1. Br-covered Mo(110) at a coverage of 4.8 Br atoms/nm², starting from the clean surface, 0.84 nm² cell: r2SCAN+rVV10 (remark: this method missed its lab check on level shifts) work function (WF) 4.42 eV, Φ(modified) − Φ(unmodified) -0.24 eV